First-principles data

Crystal, Method, new V–H bond length in the first product [Å], First-product Mayer bond order for the newly created V–H bond, Hirshfeld charge of V in the first product [e], r(Si–Cl) for the bond formed in the second product [Å], Second-product Mayer bond order for the newly created Si–Cl bond, Hirshfeld partial charge q(Si) in the second product [e]
the gas-phase ligand exchange VCl4 + SiH2Cl2 → VHCl3 + SiHCl3, ωB97X-D3(BJ), 1.58, 0.96, 0.35, 2.03, 1.22, 0.35